Computed values

Pd₅AuCu₂ (I4/mmm, No. 139) by EAM (force field) (remark: without LO-TO splitting) -> highest optical phonon frequency at Γ 222 cm-1
SrZrN2 (P4/nmm) by PET-OMat-S (machine-learned potential) (remark: without LO-TO splitting) -> highest optical phonon frequency at Γ 720 cm-1
CoPdNi₄ (P3m1, No. 156), -1.2% axial strain in the [112̄0] direction by PBEsol (remark: without LO-TO splitting) -> highest optical phonon frequency at Γ 300 cm-1
ZrGa₂ (P6/mmm, No. 191) by r2SCAN (remark: without LO-TO splitting) -> highest optical phonon frequency at Γ 298 cm-1
B₄P₂AsSb (P4̄m2, No. 115) by GFN1-xTB (tight binding) (remark: without LO-TO splitting) -> highest optical phonon frequency at Γ 749 cm-1
Li₂TlAsBr₆ (R3̄, No. 148), same cell size and shape as Li₂TlSbBr₆ by HSE06 (remark: without LO-TO splitting) -> highest optical phonon frequency at Γ 259 cm-1
CuMgBi (C2/m, No. 12) by PBEsol (remark: without LO-TO splitting) -> highest optical phonon frequency at Γ 248 cm-1
RbKCdO₂ (I4mm, No. 107) by PET-MAD-S 1.6 (machine-learned potential) (remark: without LO-TO splitting) -> highest optical phonon frequency at Γ 622 cm-1
LuAlNb₂O₈ (Cm, No. 8) by MACE-MPA-0 (machine-learned potential) (remark: without LO-TO splitting) -> highest optical phonon frequency at Γ 871 cm-1
Zn₄SeS₂Te (Cm, No. 8), +1.2% axial strain in the [100] direction by PBEsol (remark: without LO-TO splitting) -> highest optical phonon frequency at Γ 297 cm-1
AuCu₅Al₂ (I4/mmm, No. 139) by PBEsol (remark: without LO-TO splitting) -> highest optical phonon frequency at Γ 313 cm-1
ordered Si₀.₅Ge₀.₂₅Sn₀.₂₅ (Cm, No. 8), ε = -1.5% along [010], all other strain components zero by PBEsol (remark: without LO-TO splitting) -> highest optical phonon frequency at Γ 438 cm-1